DFT results

Q: What does r2SCAN ΔSCF give for C on O's site next to Sr on Zr's site in monoclinic ZrO2 (P21/c) (charge +2, on the O site with 3 Zr at 2.05 to 2.16 Å, atom: C with 2 O at 1.31 to 1.32 Å and 2 Zr at 2.36 to 2.64 Å, part of the defect) (remark: such values missed their lab check)?
A: The C 1s initial-state CLS vs. C_i (q = +4) is -3.42 eV.